Within DFT-r2SCAN, Al diffusion along the Σ11 (332)[1-10] symmetric tilt grain boundary in fcc Cu (remark: this method missed its lab check) is found to have an energy of the substitutional Al above the most stable state of Al there of 0.00 eV, an energy of the pair of substitutional Al and a vacancy on Cu sites above the most stable state of Al there of 0.51 eV and an energy of the Al interstitial or interstitialcy above the most stable state of Al there of 0.76 eV. Within DFT-PBEsol, Al migration along the coincidence-lattice interface of Cu(111) with Si-terminated 3C-SiC(111) (domain-matched at 13:9 surface unit cells, 13.9° twist, SiC carrying strains of -1.4% and -1.4%) (remark: the same calculation in r2SCAN missed its lab check; an idealized interface) is found to have an energy of the substitutional Al above the most stable state of Al there of 0.00 eV and an energy of the pair of substitutional Al and a vacancy on Cu sites above the most stable state of Al there of 1.00 eV. Al diffusion along the coincidence interface of Ru(0001) with Ta-terminated WC-type TaN(0001) (matched at 16:13 surface cells, rotated by 13.9°, TaN strained by 2.2% and 2.2%) was studied in RPBE (remark: the same calculation in r2SCAN missed its lab check; an idealized interface), where its energy of the substitutional Al above the most stable state of Al there equals 0.00 eV and its energy of the pair of substitutional Al and a vacancy on Ru sites above the most stable state of Al there equals 1.25 eV. Al migration along the coincidence-lattice interface of Ir(111) with Si-terminated 3C-SiC(111) (domain-matched at 4:3 surface unit cells, 30° twist, SiC carrying strains of 1.9% and 1.9%) was studied in DFT-PBEsol (remark: the same calculation in r2SCAN missed its lab check; an idealized interface), where its energy of the substitutional Al above the most stable state of Al there equals 0.00 eV and its energy of the pair of substitutional Al and a vacancy on Ir sites above the most stable state of Al there equals 1.45 eV.